DFT results

Compound & Symmetry & Method & Result \\
\hline
CoRuS$_2$ & P$\bar{4}$m2 & r2SCAN+rVV10 & magnitude of e²qQ/h at the Ru site 8.68 MHz; highest zero-field quadrupole resonance frequency of the Ru nuclei 2.60 MHz; electric field gradient V$_{zz}$ at S -4.71 ×10²¹ V/m²; sulfur electric field gradient (EFG) asymmetry parameter 0.05; magnitude of e²qQ/h at the S site 7.91 MHz; highest zero-field quadrupole resonance frequency of the S nuclei 3.96 MHz \\
BaAgCdCl$_6$ & C2 & r2SCAN+rVV10 & Ag 4d PDOS per atom integrated over occupied states 9.5; centre of gravity of the occupied Ag 4d states with respect to the top of the valence band -3.08 eV; Ba 5p PDOS per atom integrated over occupied states 6.0; centre of gravity of the occupied Ba 5p states with respect to the top of the valence band -11.32 eV; Cd 4d PDOS per atom integrated over occupied states 10; centre of gravity of the occupied Cd 4d states with respect to the top of the valence band -6.97 eV \\